First-principles data

crystal & case & functional & remark & O K-edge absorption cross section at the 1st of 3 peaks [Mb] & peak absorption cross section at the oxygen K edge (2nd peak out of 3) [Mb] & photoabsorption cross-section σ at the 3rd of 3 O K-edge peaks [Mb] \\
\hline
InGaZnO4 in the amorphous phase & O atom (neighbours Ga at 1.85 Å (which has 4 O), Zn at 1.91 Å (4 O), In at 2.16 Å (5 O); 1.68 Å from the defect) at an O vacancy (charge +2; the missing O was bonded to 1 In, 1 Ga and 2 Zn; nearest metals Zn at 1.9 Å, Ga at 2.0 Å, Zn at 2.4 Å, In at 2.5 Å and Ga at 3.2 Å), 1 eV smearing, energy calibration from the experimental ZnO peak position & LAK with a full core hole on r²SCAN geometries & not checked against measurements; a learned potential made the glass & 1.21 & 0.62 & 0.51 \\